Computed values

compound	symmetry	case	method	remark	result
Fe₃PtNi₄	Pmmm, #47	-	EAM (force field)	-	cell volume per atom 11.3 Å^3/atom
Pd₂TeSeS₂	P1, #1	P1 ordering, 44% unlike pairs	PET-MAD-S 1.6 (machine-learned potential)	-	cell volume per atom 23.0 Å^3/atom
VPtAl	P6₃/mmc, #194	ferromagnetic	PBEsol+SOC	doubtful	maximum site-projected spin moment 0.150 μ_B
Pd₂AuAgSn₄	P-3m1, #164	-	r²SCAN	-	enthalpy of formation -0.27 eV atom⁻¹
In₂GaBAs₄	I-42m, #121	-	MACE-MPA-0 (machine-learned potential)	-	cell volume per atom 23.9 Å^3/atom
Sr₂AgHgBi₂	P3m1, #156	(0001) biaxial strain, ε = +1.5%	r²SCAN	-	calculated band gap 0.00 eV
Hg₂Zn₅S₅Se₂	R3m, #160	(0001) biaxial strain, ε = -0.8%	Stillinger-Weber (force field)	-	cell volume per atom 22.0 Å^3/atom
LuInO3	R3c	-	GGA-PBEsol	-	me* 0.31 m_e